Simulation summary

r2SCAN predicts that O interstitial in an amorphous Ga-Zn mixed oxide (Ga:Zn = 1:2 by moles of metal) (charge -2, as an oxide ion, with O bonded to Zn at 1.94 Å, Zn at 2.04 Å, Zn at 2.07 Å, Zn at 2.08 Å) (remark: a learned potential made the glass; a lower form exists) has a maximum harmonic wavenumber ν̃_max of the defect atoms, host held fixed of 511 cm⁻¹ and a Bader charge on that O atom of -1.30 e. r2SCAN gives F_i in a-In-Ga-Zn-O (In:Ga:Zn = 5:1:6) (charge -1, F as fluoride, bonded to Zn (2.07 Å), Zn (2.11 Å), In (2.19 Å)) (remark: a learned potential made the glass) a maximum harmonic wavenumber ν̃_max of the defect atoms, host held fixed of 370 cm⁻¹ and a Bader charge on that F atom of -0.80 e.